{"compound": "underdense amorphous InGaZnO4 of density 4.75 g/cm³", "system": "O atom (bonded to 2 Ga and 1 Zn; 2.98 Å from the defect) at an O vacancy holding one H (charge -1; as H on metal; the missing O was bonded to 2 Ga and 1 Zn; nearest metals Zn at 1.7 Å, Ga at 1.7 Å, Ga at 2.9 Å, Ga at 3.5 Å and In at 3.8 Å)", "method": "LAK on r2SCAN geometries", "remark": "such values missed their lab check; a learned potential made the glass; metals trap two of the electrons, and in HSE06 such forms are almost never as stable as charge +1", "C_Q(¹⁷O) [MHz]": 5.60}